First-principles data

Compound  Symmetry  Functional  Result
TiNbMn₂  P4/mmm, tetragonal  r²SCAN  E_above_hull 50 meV per atom
In₁₂Ga₆Bi  P-1, triclinic  r²SCAN  E_above_hull 63 meV per atom
Mn₃GeC  Pm-3m, cubic  r²SCAN  E_above_hull 53 meV per atom
In₈As  I4/mmm, tetragonal  r²SCAN  E_above_hull 143 meV per atom
Ti₄V₂Al₃C₃  C2/c, monoclinic  r²SCAN  E_above_hull 2 meV per atom
NiPd₉Cu₂  P4/mmm, tetragonal  r²SCAN  E_above_hull 14 meV per atom
V₃Al₂C  P4₁32, cubic  r²SCAN  E_above_hull 39 meV per atom
CoAuF5  C2/c  r2SCAN+U  E_above_hull 17 meV per atom
VCrPd₄  P4/mmm, tetragonal  r²SCAN  E_above_hull 17 meV per atom
In₈Se  I4/mmm, tetragonal  r²SCAN  E_above_hull 114 meV per atom
YMn₃Ni₂  Amm2, orthorhombic  r²SCAN  E_above_hull 11 meV per atom; crystal binding energy relative to isolated atoms 4.09 eV atom⁻¹; N(E_F) 0.62 per eV per atom; bare electronic specific heat coefficient γ 8.76 mJ/(mol K²); crystallographic density D_x 6.56 g cm⁻³
Sr₇Y₆F₃₁  R3, rhombohedral  r²SCAN  E_above_hull 11 meV per atom; crystal binding energy relative to isolated atoms 5.81 eV atom⁻¹; crystallographic density D_x 4.88 g cm⁻³
CrNi₅  Amm2, orthorhombic  r²SCAN  E_above_hull 62 meV per atom; crystal binding energy relative to isolated atoms 4.40 eV atom⁻¹; N(E_F) 1.31 per eV per atom; bare electronic specific heat coefficient γ 18.48 mJ/(mol K²); crystallographic density D_x 8.78 g cm⁻³
La₄GaN₂  Cmcm, orthorhombic  r²SCAN  E_above_hull 85 meV per atom; crystal binding energy relative to isolated atoms 5.05 eV atom⁻¹; N(E_F) 0.63 per eV per atom; bare electronic specific heat coefficient γ 10.36 mJ/(mol K²)
Ba₅ReN₅  C2/m, monoclinic  r2SCAN+rVV10  E_above_hull 0.0 meV per atom; crystal binding energy relative to isolated atoms 4.87 eV atom⁻¹; crystallographic density D_x 5.54 g cm⁻³; formation energy E_f calculated with spin–orbit coupling (SOC) -0.943 eV atom⁻¹
ZnBiP₁₄  Pnma, orthorhombic  r²SCAN  E_above_hull 46 meV per atom